{"formula": "TlCu3O4", "sg": "P4/mmm", "case": "(001) surface", "xc": "r2SCAN+U+rVV10", "IP [eV]": 4.9}
{"formula": "(XeF2)(TeF6)", "sg": "R-3", "case": "(01-12) surface", "xc": "r2SCAN+rVV10", "γ_surf [J/m²]": 0.0}
{"formula": "orthorhombic Sn4Ga3Sb3O20", "sg": "Cmm2", "xc": "DFT-LDA", "net magnetization [μB per atom]": 0.0}
{"formula": "monoclinic AlZnLiS3(1 0 0)", "sg": "P2_1", "xc": "r²SCAN", "γ_surf [J/m²]": 0.5}